Calculated properties

With r2SCAN+SOC, we obtain for a neutral Al interstitial (Al_i) in Ba4ZnAl in P4/mmm (24 atoms per supercell) a density of states within about 0.4 eV of the Fermi level of 0.891 states/eV per atom.

Calculations on CaTi2In2Ga2 in Imm2 with HSE03 yield a density of states within about 0.4 eV of the Fermi level of 0.630 states/eV per atom, a highest zone-centre vibration of the computed cell of 248.3 cm⁻¹ and an energy of mixing from CaTi2Ga4 and CaTi2In4 in the I4/mmm structure of 31.80 meV/atom.

With HSE, we obtain for the neutral Cu vacancy (V_Cu) (site 3 of 3) in Mg2Cu5Ga4 in Fmmm (33 atoms per supercell) a density of states within about 0.4 eV of the Fermi level of 0.230 states/eV per atom.

Calculations on the neutral Ni vacancy (V_Ni) (next to 5 Ni and 7 Pt) in Pt7Ni5 in P2/m (24 atoms per supercell) with r²SCAN yield a density of states within about 0.4 eV of the Fermi level of 0.992 states/eV per atom, a spin polarisation near the Fermi level of -42.97 %, a net spin moment of the cell of 12.97 μB and a largest spin moment on one atom of 1.078 μB.

Calculations on Mn substituting for Mo (Mn_Mo) (4-fold site) in MoRuCoSi3 in R3m (1 out of 6) with r²SCAN yield a density of states within about 0.4 eV of the Fermi level of 0.338 states/eV per atom.

Calculations on C14 YbOs2 with TM yield a density of states within about 0.4 eV of the Fermi level of 0.951 states/eV per atom.

With r²SCAN, we obtain for Ga substituting for In (site 2 of 2) in Ni15In4Sn in P4/mmm (12.5% Ga) a density of states within about 0.4 eV of the Fermi level of 0.718 states/eV per atom, a spin polarisation near the Fermi level of -47.11 %, a net spin moment of the cell of 7.808 μB and a largest spin moment on one atom of 0.415 μB.

Calculations on Cu6AlSn in P-6m2 with DFT-LDA yield a density of states within about 0.4 eV of the Fermi level of 0.292 states/eV per atom.